DFT results

1. amorphous HfO2 with 6.7 OH per nm², intact adsorbed SiH3Cl, coverage 0.84 per nm²: r2SCAN on r2SCAN+rVV10 geometries (remark: one small patch, and a learned potential made the glass; at best metastable, as a reacted form is lower) ΔE_vac (adsorbate-covered minus adsorbate-free surface) 0.94 eV
2. decomposition of Al(CH3)2Cl* to Al(CH3)Cl* + CH3* on N(CH3)2-covered Al/Sc-terminated Al3Sc(111) at 4.3 N(CH3)2/nm², surface cell area 1.16 nm²: harmonic transition-state theory on rev-vdW-DF2 (remark: this method missed its lab check on clean surfaces' barriers; the saddle has no imaginary mode on a rigid slab; the layer rearranges into a higher form than its reference, and a lower one may exist; may be too fast, as any rise to the separated fragments isn't counted) common logarithm of the reaction probability per surface collision from the gas phase at 300 °C, layer blocking not included -15.6
3. rutile GeO2, Ni substitutional on Ge, overall spin moment 0 μB when the defect charge is 0, 1 μB when it is -1: r2SCAN + one-dimensional multiphonon theory with HSE06 coupling (remark: other routes probably dominate; such values missed their lab check badly, and real capture can be far faster) direct NMP hole capture cross section, 300 K, charge state -1 1.2e-20 cm²
4. Ti(0001) with 3.4 I per nm² on its terrace, etch step *TiI2 + *I → TiI3(g) (the Ti is an adatom, and takes I from the terrace), 1.19 nm² cell: transition-state theory on r2SCAN+rVV10 (remark: not checked against measurements; r2SCAN+rVV10's magnetism here may be an artefact; the products lie above the transition state; the saddle may be that of another motion) log10 of the rate constant for crossing the barrier (in s⁻¹) at 25 °C 4.9, log10 of the rate constant for crossing the barrier (in s⁻¹) at 250 °C 8.1, log10 of the rate constant for crossing the barrier (in s⁻¹) at 600 °C 9.9
5. H2O adsorbed on Mo(110) precovered with 1.1 PhMe per nm², surface cell area 1.75 nm²: rev-vdW-DF2 q_ads (Bader) -0.05 e, adsorbate-induced work function change -0.15 eV, maximum harmonic vibrational wavenumber of the adsorbate 3540 1/cm
6. Ir [Fm-3m], decohesion at a (111) layer of silicon atoms substituting for iridium, 3.91 Si atoms/nm² (1 per 4 primitive surface cells), charge-neutral supercell, cleaved between atomic layers 2.22 Å apart: r2SCAN+rVV10 on r2SCAN geometries (remark: the same calculation in r2SCAN missed its lab check) change in relaxed ideal work of fracture per Si atom (energy at the new surface minus that in the bulk, negative if embrittling) -0.72 eV, relative change in relaxed W_sep vs. the pure crystal -7.7 %
7. pristine AlN(10-10), surface Al atom (bonded to 3 N, and to N of the adsorbate; level with the adsorbate-free surface's top heavy atom; Al-N 1.80 to 1.89 Å, Al-adsorbate N 2.00 Å; one of 3 alike) beside reacted Ta(NMe2)5 (split into C8H24N4Ta (on Al and N) and C2H6N (on Al)), coverage = 0.59/nm2: HSE06 ΔSCF on r2SCAN+rVV10 geometries (remark: its lab check passed, but had no case like this; its calibration, in a metal, may not carry over; other products may be lower) binding energy Eb of the aluminum 2p3/2 level with respect to the vacuum level of the surface without adsorbates (calibrated to one measured line) 77.59 eV
8. Si2N2O [Cmc21], N on O's site, net spin 1 μB at charge 0 and 0 μB at charge -1: DD-r2SCAN (0/−) defect level above the top of the valence band 3.07 eV, (0/−) defect level below the bottom of the conduction band 4.98 eV
9. beta-Ga2O3 [C2/m], Fe on Ga's site next to interstitial H, in its lowest form at each charge: r²SCAN (remark: not checked against measurements) relaxation volume of the defect with charge 0 6.1 Å^3
10. clean GaN(10-10) slab, gain peak (mostly the symmetric C-H stretch of CH3 bonded to N) in the infrared difference spectrum (after less before, reacting groups only, field normal to the surface, 20 cm-1 line width) of the step SiMe3(NMe2) → SiMe3* + NMe2*, cell area 1.0 nm²: r2SCAN+rVV10 (remark: the product may have lower forms) harm. freq. 2924 1/cm
11. amorphous SiO2 with 4.1 OH per nm², band of the Si-O stretch of O bonded to Hf and Si (the higher in wavenumber of 2 such; one mode per cell) at the reacting site before the step O-H* + (O)2Hf(C5H5)(NMe2)* → (O)3Hf(C5H5)* + HNMe2 (earlier: HfCp(NMe2)3 binds at O-H and loses NMe2 as HNMe2, then the grafted group loses NMe2 as HNMe2 to another O-H), 1.5 nm² cell: PBEsol (remark: not checked against measurements; one small patch, and a learned potential made the glass) infrared intensity per cell for polarization perpendicular to the surface 360 km/mol
12. NiSi [Pnma], diffusion of interstitial I, in its stable configuration I displaces Si and occupies its site, along [010], where diffusion is fastest: r2SCAN+rVV10 + harmonic transition-state theory on rescaled r2SCAN geometries and vibrations (remark: not checked against measurements; the lowest interstitial has a host atom off its site, which may take a high barrier to reach; the small cell strains the interstitial, raising its energy; the small cell strains the saddle, raising its energy; one saddle of the network is mostly a move of host atoms, with an assumed prefactor; most of the impurity would be trapped at vacancies, so a measured diffusivity would be lower) log₁₀ D (D in m²/s) at 100 °C -37.0, log₁₀ D (D in m²/s) at 400 °C -23.5, log₁₀ D (D in m²/s) at 800 °C -17.3, diffusion activation energy Q (from the slope of the Arrhenius plot at 400 °C) 2.23 eV, log10 of the diffusion pre-exponential factor D0 (m²/s) at 400 °C -6.9